Calculated properties

formula	space group	functional	result
Ba2BeBi2	Ibam	r2SCAN+rVV10	ρ_calc 6.57 g cm⁻³; energy above the convex hull of competing phases 81 meV per atom; cohesive energy per atom 3.49 eV atom⁻¹
orthorhombic HfSnO₄	Pmmm	r2SCAN+rVV10	ρ_calc 8.15 g cm⁻³; energy above the convex hull of competing phases 31 meV per atom; cohesive energy per atom 6.47 eV atom⁻¹
rhombohedral NiInSn	R-3m	r2SCAN meta-GGA	ρ_calc 8.27 g cm⁻³; energy above the convex hull of competing phases 5 meV per atom; cohesive energy per atom 3.63 eV atom⁻¹; N(E_F) 0.35 per eV per atom
hexagonal UPtAl	P-62m	r2SCAN meta-GGA	ρ_calc 12.80 g cm⁻³; energy above the convex hull of competing phases -87 meV per atom; cohesive energy per atom 5.79 eV atom⁻¹; N(E_F) 0.57 per eV per atom
trigonal Ba₂Sc₂Cu₁₃	P-3m1	r2SCAN meta-GGA	ρ_calc 5.92 g cm⁻³; energy above the convex hull of competing phases 56 meV per atom; cohesive energy per atom 3.76 eV atom⁻¹; N(E_F) 0.69 per eV per atom
tetragonal Ag₂WTe₄	I-42m	r2SCAN+rVV10	ρ_calc 6.92 g cm⁻³; energy above the convex hull of competing phases 113 meV per atom; cohesive energy per atom 3.51 eV atom⁻¹
tetragonal HgNi₂S₂	I4/mmm	DFT (PBE)	ρ_calc 5.51 g cm⁻³; energy above the convex hull of competing phases 77 meV per atom; cohesive energy per atom 3.39 eV atom⁻¹; N(E_F) 0.88 per eV per atom
orthorhombic LiAlGeO₄	Imma	r2SCAN meta-GGA	ρ_calc 4.35 g cm⁻³; energy above the convex hull of competing phases 8 meV per atom; cohesive energy per atom 5.42 eV atom⁻¹
orthorhombic ThRuZn	Pnma	DFT (PBEsol)	ρ_calc 11.52 g cm⁻³; N(E_F) 0.51 per eV per atom
tetragonal YZrTe	P4/nmm	DFT (PBE)	ρ_calc 6.79 g cm⁻³; energy above the convex hull of competing phases 62 meV per atom; cohesive energy per atom 5.11 eV atom⁻¹; N(E_F) 0.58 per eV per atom
tetragonal Na₅Ba₂Sb₃	I4/mmm	r2SCAN meta-GGA	ρ_calc 3.96 g cm⁻³; energy above the convex hull of competing phases 24 meV per atom; cohesive energy per atom 2.56 eV atom⁻¹
monoclinic Pr₂Co₂Si₂I	C2/c	r2SCAN meta-GGA	ρ_calc 6.10 g cm⁻³; energy above the convex hull of competing phases 11 meV per atom; N(E_F) 0.20 per eV per atom
cubic Sr₃SnSe₄	I-43m	r2SCAN+rVV10	ρ_calc 4.87 g cm⁻³; energy above the convex hull of competing phases 36 meV per atom; cohesive energy per atom 4.39 eV atom⁻¹
LaNi	Cmcm	r2SCAN+rVV10	ρ_calc 7.37 g cm⁻³; cohesive energy per atom 4.82 eV atom⁻¹; N(E_F) 0.771 per eV per atom
trigonal HfW₂O₈ (hafnium tungstate)	P-3m1	rev-vdW-DF2	ρ_calc 6.19 g cm⁻³; energy above the convex hull of competing phases 60 meV per atom
rhombohedral SrNb₂O₃(PO₄)₂	R-3c	r2SCAN meta-GGA	ρ_calc 4.06 g cm⁻³; energy above the convex hull of competing phases 15 meV per atom; cohesive energy per atom 6.13 eV atom⁻¹